AlTe (space group P-3m1), carriers: electrons by PBEsol, with HSE06's band energies -> relative contribution of acoustic phonons to the resistivity for conduction electrons, to the nearest 5 per cent 20 %, m*_DOS (electrons, HSE06 bands) 1.18 m_0
lithiated spinel LiTiO₂ by r2SCAN meta-GGA -> mean atomic volume 9.1 Å^3/atom